Calculated properties

Task: estimate the B2GP-PLYP-D3(BJ)//ωB97X-D3(BJ) result for the gas-phase dissociative ionization e⁻ + SiH2(SMe) → SiH(SMe)⁺ + H + 2 e⁻ (remark: not checked against measurements).
Answer: thermodynamic threshold (T = 0 K) 10.60 eV

Q: What does scalar-relativistic r2SCAN give for an isolated system of one neutral germanium atom and one neutral molybdenum atom (lowest-energy state found, classical scattering from the repulsive branch, as a function of c.m. collision energy) (remark: not checked against measurements)?
A: The σm at 100 eV is 4.38 Å², the σm at 300 eV is 2.71 Å², the σm at 1000 eV is 1.46 Å² and the σm at 3000 eV is 0.790 Å².

Task: estimate the r2SCAN ΔSCF result for an In–H defect pair (In_Sn–H_i) in rutile stannic oxide (charge 0, atom: O with 2 Sn at 2.02 to 2.03 Å and 1 In at 2.14 Å, 2.1 Å from the defect) (remark: such values missed their lab check).
Answer: ΔEB(O 1s) relative to the perfect crystal -0.47 eV, initial-state contribution to the O 1s core-level shift relative to the perfect crystal -0.48 eV and core-hole screening component of the oxygen 1s XPS chemical shift vs. the defect-free crystal 0.01 eV

Task: estimate the LAK on r2SCAN geometries result for an O atom (bonded to 1 In and 2 Zn at 1.86 to 1.97 Å) in a-InGaZnO (In:Ga:Zn = 1:1:4) (defect-free, melt-quenched sample 1) (remark: such values missed their lab check; a learned potential made the glass).
Answer: C_Q(¹⁷O) 4.04 MHz

Q: What does r2SCAN+rVV10 give for a shorted capacitor of wurtzite Al0.67Sc0.33N (0001) between Rh(110) electrodes (8 cation planes thick, ordered alloy with zigzag chains of the rarer cation, fcc Rh strained to fit the film, abrupt single-domain model, planes counted from the interface that the polarization points away from) (remark: not checked against measurements; the electrode is strained by up to 5.0%)?
A: The polar cation–anion off-centring along the film normal in cation layer 7 is 0.46 angstrom and the polar cation–anion off-centring along the film normal in cation layer 8 is 0.49 angstrom.

Q: What does r2SCAN-D4/SMD//B3LYP-D4 give for the wet chemical oxidation of the Ga-As bond in GaAs (cluster model Ga(OH)2(H2O)-AsH2) by aqueous H2O2 (1 further explicit water, etchant at 1 mol/L, multistep oxidation) (remark: this method missed its lab check; the change with temperature is unreliable; B3LYP-D4 and ωB97M-V disagree, so the saddle may be misplaced; the metal has fewer neighbors than in many solids, so may react far more easily than its film; the metal may hold too few waters; ωB97M-V's barriers on metals are below measured ones)?
A: The lg(k/s⁻¹) per bond from Eyring theory at 80 °C and c(etchant) = 1 mol/L is 3.0.

Task: estimate the r2SCAN result for an O atom (bonded to 1 In, 1 Ga and 2 Zn; 3.30 Å from the defect) at an O vacancy (charge +2; the missing O was bonded to 3 In and 1 Ga; nearest metals In at 2.2 Å, Ga at 2.4 Å, In at 2.4 Å, In at 2.6 Å and Ga at 3.4 Å) in amorphous InGaZnO4 (remark: not checked against measurements; a learned potential made the glass; without the cell's charged background, about 0.2 eV higher per unit of positive charge; with the core hole its sign may differ).
Answer: O 1s XPS binding energy shift (initial-state approximation) referenced to the mean of all O sites in the defect-free film 0.29 eV and initial-state chemical shift of the O 1s XPS binding energy from the same atom's defect-free value 0.26 eV

Task: estimate the r2SCAN+rVV10 result for a freestanding (11-20)-oriented film of wurtzite ZnO (P63mc, 10 cation layers thick) (in-plane cell optimized, areas taken as A0 (as cut), no surface passivation) (remark: not checked against measurements).
Answer: ratio of mid-film to bulk polar displacement along the bulk polar direction 102 %, size of the in-plane polar shift between the cation and anion sublattices in the middle of the film 0.635 angstrom and magnitude of the out-of-plane cation off-centering relative to the anions at the slab center 0.000 angstrom

Q: What does ωB97M-V/SMD//B3LYP-D4 give for hydrolytic cleavage of the germanium–silicon bond of the SiGe model compound Ge(SiH3)2F-SiH3 by H2O in an aqueous medium (neat H₂O, associative path, 3 added explicit H₂O) (remark: this method missed its lab check)?
A: The electronic energy of the reactant complex relative to the isolated reactants is -34.6 kJ/mol, the ΔEel(TS2, Ge–Si cleavage + 2 H transfers) vs. separated reactants is 135.6 kJ/mol and the ΔEel(separated reactants → product complex) is -37.9 kJ/mol.

Task: estimate the PBE0-D3(BJ)/SMD//B3LYP-D4 result for Si-H bond cleavage in SiH(GeH3)2-H (SiGe cluster model) by aqueous HF (1 M etchant, 3 more waters treated explicitly, direct channel with no intermediate adduct, distinct from the lowest-lying path found) (remark: this method missed its lab check).
Answer: ΔG‡ at 25 °C (maximum rise in G from the reactants or any prior minimum) 90.5 kJ/mol

Q: What does r2SCAN+rVV10 give for N_2O≡Si dangling bond near the Si(001)/Si2N2O interface (3.4 Å into the amorphous Si2N2O from interface 2, total charge 0, reaction: Si-F + H2O → Si-OH + HF) (remark: one path at one site in one model; not checked against measurements)?
A: The initial-state energy EIS referenced to the isolated neutral passivated dangling bond and H2O(g) is 0.05 eV and the E(TS) w.r.t. isolated passivated site (q = 0) + gas-phase H2O is 1.52 eV.

Q: What does DD-r2SCAN give for the Ru interstitial (Ru_i) in baddeleyite-type hafnium dioxide (M_tot = 1 μ_B at q = +3, M_tot = 2 μ_B at q = +2) (remark: a lower electronic state was found; the spin is unsure; the host also self-traps holes; such values missed their lab check)?
A: The luminescence band width at 0 K for capture of a hole by the defect with charge +2 is 0.44 eV.